Computed values

crystal  space group  case  functional  remark  electron affinity [eV]
monoclinic AgGaSe3Zn(010) surface  Cm  6.0 Å film  N12-SX  doubtful: this k-mesh is coarse for a metal  3.55
ThCl4  I41/a  (100) surface, 12.9 Å film  r2SCAN+D4  -  4.35
monoclinic LaO4Y(010) surface  Cm  4.0 Å film  r2SCAN+D3(BJ)  -  0.93
ordered MoTe1.5Se0.5  -  free-standing 2D crystal  sX-LDA  doubtful  3.83
tetragonal NV(110) surface  I41md  6.6 Å film  hybrid DFT (HSE06)  -  2.57
cubic BiCsNa2(110) surface  Fm-3m  8.6 Å film  DFT (r2SCAN)  -  2.76
orthorhombic Cd2HgS3(010) surface  Cmc21  7.2 Å film  DFT (PBEsol)  -  4.56
trigonal Al2InPSb2(11-20) surface  P3m1  8.5 Å film  r2SCAN+SOC  -  4.02